Simulation summary

[r2SCAN-D4/SMD//B3LYP-D4] In–Sb bond cleavage in In(OH)2(H2O)-SbH2 (a cluster model of InSb) by OH⁻ in aqueous solution, hydrolysis reaction, 3 additional explicit waters, etchant concentration 1 mol/L (remark: this method missed its lab check; includes the metal's uptake of water; the metal may hold too few waters): ΔG(separated reactants → reactant complex) at 25 °C = -40.2 kJ mol⁻¹, Gibbs energy of the intermediate relative to the separated reactants (with the bond broken and no new group other than water on the metal, 25 °C) = 54.6 kJ/mol, free energy of the hydrogen-transfer transition state TS2 with respect to the isolated reactants at 25 °C = 74.7 kJ mol⁻¹, G_rel of the product complex (25 °C, reference: infinitely separated reactants) = 22.5 kJ mol⁻¹
[r2SCAN-D4/SMD//B3LYP-D4] aqueous cleavage of the Si-O bond of Si(CH3)2-O in the ring Si(CH3)2O(SiH2O)2 (a cluster model of a low-k organosilicate) by water, direct pathway with no adduct intermediate, in pure water, 3 extra water molecules treated explicitly (remark: this method missed its lab check): ΔG(separated reactants → reactant complex) at 25 °C = 23.6 kJ mol⁻¹, transition-state free energy relative to infinitely separated reactants at 25 °C (new Si–O bond forms as old Si–O bond breaks, with 4 H transfers) = 120.6 kJ mol⁻¹, G_rel of the product complex (25 °C, reference: infinitely separated reactants) = 4.5 kJ mol⁻¹
[r2SCAN-D4/SMD//B3LYP-D4] Si-Si bond cleavage in Si(SiH3)2(OH)-SiH3 (a cluster model of silicon) by H3PO4 in aqueous solution, 3 more waters included explicitly, 1 mol dm⁻³ etchant, proceeds directly with no adduct (remark: this method missed its lab check): ΔG(separated reactants → reactant complex) at 25 °C = 13.3 kJ mol⁻¹, Gibbs energy of the transition state relative to the separated reactants (Si-O forms, Si-Si breaks and H transfer, 25 °C) = 118.2 kJ/mol, G_rel of the product complex (25 °C, reference: infinitely separated reactants) = -65.7 kJ mol⁻¹
[LC-ωPBE-D3(BJ)/SMD//B3LYP-D4] aqueous cleavage of the B-O bond of [B(OH)2F-OSiH3]⁻ (a cluster model of borosilicate glass) by water, 3 further explicit waters, in pure water, dissociative path (remark: this method missed its lab check): ΔG(separated reactants → reactant complex) at 25 °C = 13.0 kJ mol⁻¹, Gibbs energy of the first transition state relative to the separated reactants (B-O breaks, 25 °C) = 72.1 kJ/mol, free-energy change at 25 °C from the separated reactants to the intermediate with the bond broken and the site left vacant = 45.8 kJ mol⁻¹, G(TS2) − ΣG(isolated reactants) for the B–O bond-forming step at 25 °C = 68.7 kJ mol⁻¹, G_rel of the product complex (25 °C, reference: infinitely separated reactants) = 19.8 kJ mol⁻¹
[PBE0-D3(BJ)/SMD//B3LYP-D4] the aqueous cleavage of the Si-O bond of Si(CH3)3-OSi(OH)3 (a cluster model of a silylated oxide or low-k film) by H3PO4, 3 further explicit waters, etchant at 1 mol/L, direct path with no adduct (remark: this method missed its lab check): ΔG(separated reactants → reactant complex) at 25 °C = 8.2 kJ mol⁻¹, Gibbs energy of the transition state relative to the separated reactants (Si-O forms, Si-O breaks and H transfer, 25 °C) = 107.2 kJ/mol, G_rel of the product complex (25 °C, reference: infinitely separated reactants) = 6.9 kJ mol⁻¹
[r2SCAN-D4/SMD//B3LYP-D4] the aqueous oxidation of the Si-Si bond of Si(OH)F2-SiH3 (a cluster model of silicon) by peracetic acid, 3 further explicit waters, etchant at 1 mol/L, multistep oxidation (remark: this method missed its lab check): ΔG(separated reactants → reactant complex) at 25 °C = 12.1 kJ mol⁻¹, ΔG_TS1 referenced to the separate reactants (Si–O bond making and H transfer, T = 25 °C) = 33.8 kJ mol⁻¹, ΔG(INT) vs. separated reactants (adduct, 25 °C) = 22.1 kJ mol⁻¹, G(TS2) − G(separated reactants) at 25 °C (TS2: Si–O formation, Si–Si and O–O cleavage) = 7.4 kJ mol⁻¹, G_rel of the product complex (25 °C, reference: infinitely separated reactants) = -520.9 kJ mol⁻¹
[ωB97M-V/SMD//B3LYP-D4] splitting of the germanium–hydrogen bond of GeH2(SiH3)–H (a cluster mimicking SiGe) by the OH⁻ anion in water, 3 more waters included explicitly, 1 mol dm⁻³ etchant, proceeds directly with no adduct (remark: this method missed its lab check): ΔG(separated reactants → reactant complex) at 25 °C = 29.2 kJ mol⁻¹, ΔG(separated reactants → intermediate) at 25 °C, with the bond cleaved and a new substituent on the central atom = 115.3 kJ mol⁻¹, free energy of the hydrogen-transfer transition state TS2 with respect to the isolated reactants at 25 °C = 120.5 kJ mol⁻¹, G_rel of the product complex (25 °C, reference: infinitely separated reactants) = 22.6 kJ mol⁻¹
[ωB97M-V/C-PCM//B3LYP-D4] aqueous cleavage of the Si-N bond of Si(OH)-NH at a corner of the cage Si4(NH)6, whose other corners bear H (a cluster model of silicon nitride) by acid hydrolysis with H3O⁺, 3 additional explicit water molecules, 1 M etchant, associative mechanism (remark: this method missed its lab check): ΔG(separated reactants → reactant complex) at 25 °C = -22.9 kJ mol⁻¹, G_rel of the 1st TS (forming Si–O bond, 25 °C, zero at separated reactants) = 2.0 kJ mol⁻¹, ΔG(INT) vs. separated reactants (adduct, 25 °C) = -18.4 kJ mol⁻¹, G_rel of the product complex (25 °C, reference: infinitely separated reactants) = -130.1 kJ mol⁻¹
[PBE0-D3(BJ)/SMD//B3LYP-D4] Si-H scission by HCl (aq., SiH(SiH3)2-H cluster for Si), explicit solvation by 3 extra waters, 1 molar etchant in preassociated form, direct channel, not via an adduct (remark: this method missed its lab check): ΔG(separated reactants → reactant complex) at 25 °C = 28.9 kJ mol⁻¹, activation free energy ΔG‡ for Si–H scission with Si–Cl bond formation and 2 H transfers at 25 °C (referenced to infinitely separated reactants) = 101.0 kJ mol⁻¹, G_rel of the product complex (25 °C, reference: infinitely separated reactants) = -3.4 kJ mol⁻¹
[r2SCAN-D4/SMD//B3LYP-D4] aqueous reaction Si(NH2)2F-NHSiH3 + HF2⁻ (Si–N scission, SiN_x cluster model), 1 further explicit water, etchant at 1 mol/L, associative path (remark: this method missed its lab check; with so few waters the separated reactants lie too high, so the etchant seems too reactive): ΔG(separated reactants → reactant complex) at 25 °C = 21.4 kJ mol⁻¹, ΔG_TS1 referenced to the separate reactants (Si–F bond making and H transfer, T = 25 °C) = 36.1 kJ mol⁻¹, Gibbs free energy at 25 °C of adduct intermediate Int1 referenced to the infinitely separated reactants = 13.5 kJ mol⁻¹, G_rel of intermediate 2 (adduct, 25 °C, reference: reactants at infinite separation) = -20.3 kJ mol⁻¹, Gibbs free energy of TS3 (Si-F bond formation) relative to the separated reactants at 25 °C = 26.2 kJ mol⁻¹, Gibbs free energy of the third intermediate (adduct) relative to the separated reactants at 25 °C = -23.7 kJ mol⁻¹
[PBE0-D3(BJ)/SMD//B3LYP-D4] splitting of the silicon–hydrogen bond of SiH(GeH3)F–H (a cluster mimicking SiGe) by the HF2⁻ anion in water, 3 additional explicit water molecules, 1 M etchant, associative mechanism (remark: this method missed its lab check): ΔG(separated reactants → reactant complex) at 25 °C = 30.4 kJ mol⁻¹, ΔG(INT) vs. separated reactants (adduct, 25 °C) = 14.3 kJ mol⁻¹, free energy of the Si–H cleavage/H-transfer transition state TS2 at 25 °C relative to the reactants at infinite separation = 58.0 kJ mol⁻¹, G_rel of the product complex (25 °C, reference: infinitely separated reactants) = -78.6 kJ mol⁻¹
[ωB97M-V/C-PCM//B3LYP-D4] the aqueous cleavage of the Si-N bond of Si(NH2)3-NH2 (a cluster model of silicon nitride) by HF2⁻ with NH4⁺, 3 further explicit waters, etchant at 1 mol/L, its parts already together, associative path (remark: this method missed its lab check): ΔG(separated reactants → reactant complex) at 25 °C = 17.5 kJ mol⁻¹, G_rel of the 1st TS (forming Si–F bond, 25 °C, zero at separated reactants) = 45.3 kJ mol⁻¹, Gibbs free energy at 25 °C of adduct intermediate Int1 referenced to the infinitely separated reactants = -14.4 kJ mol⁻¹, free energy of the hydrogen-transfer transition state TS2 with respect to the isolated reactants at 25 °C = -3.3 kJ mol⁻¹, G_rel of intermediate 2 (adduct, 25 °C, reference: reactants at infinite separation) = -28.1 kJ mol⁻¹, G(TS3, Si-N breaking) − ΣG(isolated reactants) at 25 °C = 1.0 kJ mol⁻¹